DFT results

## In6AgSb in P4/mmm, tetragonal
MACE-MPA-0 (machine-learned potential) results
remark: doubtful: it relaxed to a cell whose proportions differ from the given one's by over 8%
shear modulus (Hill average): 4.44 GPa
Young's modulus (Hill average): 12.83 GPa
elastic constant C11: 40.77 GPa
elastic constant C12: 36.58 GPa
elastic constant C13: 36.56 GPa
elastic constant C33: 43.72 GPa

## WMoIr2Ni4 in Amm2
PET-OMat-S (machine-learned potential) results
shear modulus (Hill average): 109.2 GPa
Young's modulus (Hill average): 288.2 GPa
Poisson's ratio (Hill average): 0.319
longitudinal speed of sound in a polycrystal: 5.351 km/s
transverse speed of sound in a polycrystal: 2.757 km/s
elastic Debye temperature: 391.1 K